First-principles data

Compound & System & Functional & Remark & Result \\
\hline
α-quartz SiO2(10-10) with 7.6 vicinal silanols per nm² & Al atom (bonded to 3 Cl, and to O of the surface) of intact adsorbed AlCl3, coverage 0.76 per nm² & HSE06 ΔSCF on r2SCAN+rVV10 geometries & not checked against measurements & Al 2p3/2 binding energy shift relative to Al bonded to 3 Cl in gas-phase AlCl3 -1.66 eV \\
clean Co(0001) surface & Al atom (bonded to C and Cl, and to 3 Co of the surface) of intact adsorbed AlMe2Cl, areal coverage of 1.19 per square nanometer & PBEsol ΔSCF on r2SCAN+rVV10 geometries & not checked against measurements; partly dissociated, with a bond stretched by over 18%; at best metastable, as a reacted form is lower & ΔBE(Al 2p3/2) vs. Al bonded to 2 C and Cl in AlMe2Cl(g) (adsorbate-free surface work function added) -2.18 eV \\
(0001)-oriented AlN with three-quarters of a monolayer of fluorine atoms, referenced to the topmost aluminum layer & surface Al atom (bonded to F and 3 N; 1.7 Å below the adsorbate-free surface's top heavy atom; one of 3 alike) beside intact adsorbed SiMe3Cl, areal coverage of 1.00 per square nanometer & r2SCAN ΔSCF on r2SCAN+rVV10 geometries & its lab check passed, but had no case like this; the slab has an unscreened polarization field; the slab's own field lowers the top's lines by roughly 0.55 eV against the substrate's; at best metastable, as a reacted form is lower; a bond of the surface opens & ΔBE(Al 2p3/2) vs. the substrate peak -0.31 eV; Al 2p3/2 core-level shift excluding final-state screening, relative to the same line of the substrate -0.69 eV \\
clean (111) surface of Cu2O & Al atom (in C4H10AlO; bonded to O and C, and to 2 O of the surface) of reacted AlMe2(OiPr) (split into C4H10AlO (on Cu and O) and CH3 (on O)), areal coverage of 0.81 per square nanometer & PBEsol ΔSCF on r2SCAN+rVV10 geometries & not checked against measurements; another termination may be more stable; the surface is metastable, as it has a lower form; includes a rearrangement of the slab; other products may be lower & Al 2p3/2 core-level shift relative to Al bonded to O and 2 C in gas-phase AlMe2(OiPr) -1.03 eV \\
clean anatase TiO2(101) surface & Al atom (bonded to O and 2 C, and to O of the surface) of intact adsorbed AlMe2(OiPr), areal coverage of 0.86 per square nanometer & HSE06 ΔSCF on r2SCAN+rVV10 geometries & not checked against measurements & Al 2p3/2 core-level shift relative to Al bonded to O and 2 C in gas-phase AlMe2(OiPr) -1.04 eV \\
bare a-Al2O3 surface & surface Al atom (bonded to 5 O, and to N of the adsorbate; 0.9 Å below the adsorbate-free surface's top heavy atom) beside reacted SiMe3(NMe2) (split into C4H12NSi (on Al and O) and CH3 (on Al)), areal coverage of 0.90 per square nanometer & HSE06 ΔSCF on r2SCAN+rVV10 geometries & its lab check passed, but had no case like this; one small patch, and a learned potential made the glass; other products may be lower & ΔBE(Al 2p3/2) vs. the substrate peak 0.22 eV \\
bare Al(111) & Al atom (bonded to O and 2 C) of intact adsorbed AlMe2(OiPr), coverage 0.91 per nm² & r2SCAN ΔSCF on r2SCAN+rVV10 geometries & not checked against measurements & core-level Al 2p3/2 binding-energy shift (relative to Al bonded to O and 2 C in gaseous AlMe2(OiPr), after adding the adsorbate-free surface's work function) -2.42 eV; initial-state part of the Al 2p3/2 shift (relative to Al bonded to O and 2 C in gaseous AlMe2(OiPr), after adding the adsorbate-free surface's work function) 0.46 eV; final-state (screening) part of the Al 2p3/2 shift (relative to Al bonded to O and 2 C in gaseous AlMe2(OiPr), after adding the adsorbate-free surface's work function) -2.88 eV \\
pristine CoSi2(111) terminated by a complete Si–Co–Si triple layer & Al atom (in AlCl2; bonded to 2 Cl, and to Co of the surface) of reacted AlMeCl2 (split into AlCl2 (on Co) and CH3 (on Si)), areal coverage of 0.91 per square nanometer & RPBE ΔSCF on r2SCAN+rVV10 geometries & not checked against measurements; other products may be lower & core-level Al 2p3/2 binding-energy shift (relative to Al bonded to C and 2 Cl in gaseous AlMeCl2, after adding the adsorbate-free surface's work function) -2.78 eV \\